## BaSrCo4O8 [P-3, #147], under uniaxial strain of -1.5% in the [0001] direction
BLYP results
magnetic moment per atom: 0.0 μB per atom

## Cr3FeCo4 [I4/mmm]
PBEsol results
remark: doubtful
magnetic moment per atom: 0.0 μB per atom

## FeGaO4 [I4_1md, #109], +0.8% biaxial strain parallel to (001)
PBEsol results
magnetic moment per atom: 0.0 μB per atom

## TiVO4 [Pmn2_1, #31], in the unit cell of VWO4
r²SCAN results
magnetic moment per atom: 0.2 μB per atom